amorphous Al0.67La0.33O1.5 | r²SCAN (remark: a learned potential made the glass) | ε(0) 15.7
amorphous Ta45Ti37Hf18 oxide | r²SCAN with HSE06's shift (remark: a learned potential made the glass) | theoretical optical band gap (Tauc) 4.38 eV | refractive index (633 nm) 2.197
amorphous In11Sb23Se66 | r²SCAN+rVV10 (remark: a learned potential made the glass) | volumetric mass density 5.232 g/cm^3 | elastic modulus (E) 23.5 GPa | mean bond length ⟨d⟩ 2.643 angstrom | formation energy E_f -0.248 eV atom⁻¹
amorphous In0.47Sn0.3Zr0.23O1.765 | r²SCAN with HSE06's shift (remark: a learned potential made the glass) | refractive index (633 nm) 2.104
amorphous Ta0.52Si0.33Nb0.15O2.335 | r²SCAN+rVV10 (remark: a learned potential made the glass) | volumetric mass density 5.271 g/cm^3 | elastic modulus (E) 72.1 GPa | average cation coordination 4.95 | mean bond length ⟨d⟩ 1.853 angstrom | formation energy E_f -2.96 eV atom⁻¹
amorphous Si64C20H8N8 at 2.433 g/cm³ | r²SCAN (remark: a learned potential made the glass) | ε(0) 14.0
amorphous Ag10As22Se68 | r²SCAN+rVV10 (remark: a learned potential made the glass) | volumetric mass density 4.862 g/cm^3 | elastic modulus (E) 18.3 GPa | average number of nearest neighbors per atom 2.74 | mean bond length ⟨d⟩ 2.498 angstrom | formation energy E_f 0.00883 eV atom⁻¹
amorphous Ga0.41Sn0.26Zn0.2Al0.13O1.53 | r²SCAN with HSE06's shift (remark: a learned potential made the glass) | refractive index (633 nm) 1.948
amorphous Sn0.5Ge0.3Ga0.2O1.9 | r²SCAN with HSE06's shift (remark: a learned potential made the glass) | theoretical optical band gap (Tauc) 2.67 eV | refractive index (633 nm) 1.966
amorphous Si0.54B0.21Sr0.15Ti0.1O1.745 | r²SCAN+rVV10 (remark: a learned potential made the glass) | volumetric mass density 2.739 g/cm^3 | elastic modulus (E) 57.6 GPa | average cation coordination 4.39 | mean bond length ⟨d⟩ 1.866 angstrom | formation energy E_f -2.97 eV atom⁻¹
amorphous In0.87Sn0.13O1.57 | r²SCAN+rVV10 (remark: a learned potential made the glass) | volumetric mass density 6.825 g/cm^3 | elastic modulus (E) 111 GPa | average cation coordination 5.71 | mean bond length ⟨d⟩ 2.155 angstrom | formation energy E_f -1.78 eV atom⁻¹
amorphous Ge16Sn12Se72 | r²SCAN with HSE06's shift (remark: a learned potential made the glass; this method failed a lab check: Tauc gap, between like materials) | theoretical optical band gap (Tauc) 1.49 eV
amorphous Si0.46Ta0.31Hf0.23O2.155 | r²SCAN+rVV10 (remark: a learned potential made the glass) | volumetric mass density 5.423 g/cm^3 | elastic modulus (E) 83.7 GPa | average cation coordination 4.92 | mean bond length ⟨d⟩ 1.862 angstrom | formation energy E_f -3.12 eV atom⁻¹
amorphous Al0.55Y0.26Sr0.19O1.405 | r²SCAN with HSE06's shift (remark: a learned potential made the glass) | theoretical optical band gap (Tauc) 5.52 eV | refractive index (633 nm) 1.762
amorphous Ta0.69Hf0.2Si0.11O2.345 | r²SCAN with HSE06's shift (remark: a learned potential made the glass) | theoretical optical band gap (Tauc) 4.75 eV | refractive index (633 nm) 2.050
amorphous Ge50Se36Si14 | r²SCAN (remark: a learned potential made the glass) | ε(0) 14.3
amorphous Al77Hf17Sr6 oxide | r²SCAN (remark: a learned potential made the glass) | ε(0) 10.7
amorphous Ta57La25Hf18 oxide | r²SCAN+rVV10 (remark: a learned potential made the glass) | volumetric mass density 7.626 g/cm^3 | elastic modulus (E) 86.0 GPa | average cation coordination 6.27 | mean bond length ⟨d⟩ 2.162 angstrom | formation energy E_f -3.35 eV atom⁻¹
amorphous Pb26Al17Bi12Te45 oxide | r²SCAN (remark: a learned potential made the glass) | ε(0) 18.0
amorphous Si66Al34 oxide | r²SCAN (remark: a learned potential made the glass) | ε(0) 4.52
amorphous Zn0.69Zr0.19Hf0.12O1.31 | r²SCAN (remark: a learned potential made the glass) | ε(0) 16.3
amorphous Zr0.87La0.13O1.935 | r²SCAN (remark: a learned potential made the glass) | ε(0) 25.1
a-(In2O3)0.31(SnO2)0.366(ZnO)0.225(Al2O3)0.099 | r²SCAN+rVV10 (remark: a learned potential made the glass) | volumetric mass density 6.162 g/cm^3 | elastic modulus (E) 120 GPa | average cation coordination 5.32 | mean bond length ⟨d⟩ 2.067 angstrom | formation energy E_f -1.95 eV atom⁻¹
amorphous Hf0.79Ba0.21O1.79 | r²SCAN with HSE06's shift (remark: a learned potential made the glass) | theoretical optical band gap (Tauc) 5.59 eV | refractive index (633 nm) 2.001